Computed values

- silicon nitride (10-10) [P6_3/m] deposited on tungsten carbide (10-11) [P-6m2]: r2SCAN+rVV10 (remark: this method missed its lab check) out-of-plane high-frequency dielectric constant of the film 4.01